Calculated properties

At the PBEsol level, La3YSe4 (Pm-3m, #221) shows an aggregate compressional wave velocity VP of 4.402 km s⁻¹, a polycrystalline shear wave velocity of 2.298 km s⁻¹ and a Debye temperature from elastic constants of 257.4 K.

According to r2SCAN, In2AlGaSe4 (P1, #1) has an aggregate compressional wave velocity VP of 2.558 km s⁻¹, a polycrystalline shear wave velocity of 1.482 km s⁻¹ and a Debye temperature from elastic constants of 161.3 K.

At the r2SCAN level, Ru4Al3Sn (Im-3m) shows an aggregate compressional wave velocity VP of 6.483 km s⁻¹, a polycrystalline shear wave velocity of 3.601 km s⁻¹ and a Debye temperature from elastic constants of 494.2 K.

According to PET-OMAD-S (machine-learned potential), B2 RhAl (Pm-3m) has an aggregate compressional wave velocity VP of 6.257 km s⁻¹, a polycrystalline shear wave velocity of 3.469 km s⁻¹ and a Debye temperature from elastic constants of 488.1 K.

At the PET-MAD-S 1.6 (machine-learned potential) level, Nb3W5 (Im-3m) shows an aggregate compressional wave velocity VP of 4.439 km s⁻¹, a polycrystalline shear wave velocity of 2.338 km s⁻¹ and a Debye temperature from elastic constants of 304.4 K.

According to HSE06, Ti2Au2InGa3 (Fmmm, #69) has an aggregate compressional wave velocity VP of 4.312 km s⁻¹, a polycrystalline shear wave velocity of 2.188 km s⁻¹ and a Debye temperature from elastic constants of 285.1 K.

According to LDA, K2NaIrH6 (Fm-3m, #225) has an aggregate compressional wave velocity VP of 4.077 km s⁻¹, a polycrystalline shear wave velocity of 2.393 km s⁻¹ and a Debye temperature from elastic constants of 343.9 K.

At the PBEsol level, YGaSi2O7 (C2, #5) shows an aggregate compressional wave velocity VP of 7.346 km s⁻¹, a polycrystalline shear wave velocity of 3.803 km s⁻¹ and a Debye temperature from elastic constants of 563.6 K.

At the PET-OMat-S (machine-learned potential) level, HfTa3C4 (Pm-3m, #221) shows an aggregate compressional wave velocity VP of 6.216 km s⁻¹, a polycrystalline shear wave velocity of 3.649 km s⁻¹ and a Debye temperature from elastic constants of 533.5 K.

According to PBEsol, HfGaSi (Imma, #74) has an aggregate compressional wave velocity VP of 4.198 km s⁻¹, a polycrystalline shear wave velocity of 1.851 km s⁻¹ and a Debye temperature from elastic constants of 247.6 K.

At the PET-MAD-S 1.6 (machine-learned potential) level, LiHfRhPb (F-43m, #216) shows an aggregate compressional wave velocity VP of 3.796 km s⁻¹, a polycrystalline shear wave velocity of 1.834 km s⁻¹ and a Debye temperature from elastic constants of 237.7 K.

At the PET-MAD-S 1.6 (machine-learned potential) level, Zr2Rh6B (Fm-3m, #225) shows an aggregate compressional wave velocity VP of 5.674 km s⁻¹, a polycrystalline shear wave velocity of 3.004 km s⁻¹ and a Debye temperature from elastic constants of 411.7 K.

According to PBEsol, Fe3Ni3SbAs2 (P-62m, #189) (remark: not the ground state) has an aggregate compressional wave velocity VP of 4.779 km s⁻¹, a polycrystalline shear wave velocity of 2.006 km s⁻¹ and a Debye temperature from elastic constants of 287.1 K.

According to EAM (force field), Pt7Ag (Fm-3m, #225) has an aggregate compressional wave velocity VP of 4.204 km s⁻¹, a polycrystalline shear wave velocity of 1.782 km s⁻¹ and a Debye temperature from elastic constants of 243.1 K.

At the PBEsol level, Mn2InGe (I4mm, #107) shows an aggregate compressional wave velocity VP of 5.500 km s⁻¹, a polycrystalline shear wave velocity of 3.112 km s⁻¹ and a Debye temperature from elastic constants of 421.3 K.

At the PET-OMat-S (machine-learned potential) level, ScCu4Ga (F-43m, #216) shows an aggregate compressional wave velocity VP of 4.886 km s⁻¹, a polycrystalline shear wave velocity of 2.573 km s⁻¹ and a Debye temperature from elastic constants of 355.6 K.

According to PET-OMat-S (machine-learned potential), MgRh2 (Fd-3m) has an aggregate compressional wave velocity VP of 5.541 km s⁻¹, a polycrystalline shear wave velocity of 2.857 km s⁻¹ and a Debye temperature from elastic constants of 376.6 K.

At the MACE-MPA-0 (machine-learned potential) level, Mg3HgS4 (P-43m, #215) shows an aggregate compressional wave velocity VP of 4.767 km s⁻¹, a polycrystalline shear wave velocity of 2.293 km s⁻¹ and a Debye temperature from elastic constants of 265.5 K.

At the HSE06 level, Y2Ti2SiGe (Imma) shows an aggregate compressional wave velocity VP of 5.779 km s⁻¹, a polycrystalline shear wave velocity of 3.272 km s⁻¹ and a Debye temperature from elastic constants of 394.8 K.

According to PBEsol, In4AlP5 (Imm2, #44) has an aggregate compressional wave velocity VP of 5.155 km s⁻¹, a polycrystalline shear wave velocity of 2.808 km s⁻¹ and a Debye temperature from elastic constants of 322.0 K.

At the PBEsol level, Fr2Mn2Br5Cl (Amm2, #38) (remark: not the ground state) shows an aggregate compressional wave velocity VP of 2.117 km s⁻¹, a polycrystalline shear wave velocity of 1.103 km s⁻¹ and a Debye temperature from elastic constants of 116.0 K.

According to r2SCAN, Ta8Zr3Nb (C2/m) has an aggregate compressional wave velocity VP of 4.096 km s⁻¹, a polycrystalline shear wave velocity of 1.939 km s⁻¹ and a Debye temperature from elastic constants of 242.3 K.

At the EAM (force field) level, AgPtCu4 (F-43m, #216) shows an aggregate compressional wave velocity VP of 4.389 km s⁻¹, a polycrystalline shear wave velocity of 2.250 km s⁻¹ and a Debye temperature from elastic constants of 319.8 K.

According to PET-OMAD-S (machine-learned potential), VZn3 (Pm-3m) has an aggregate compressional wave velocity VP of 5.379 km s⁻¹, a polycrystalline shear wave velocity of 2.978 km s⁻¹ and a Debye temperature from elastic constants of 417.1 K.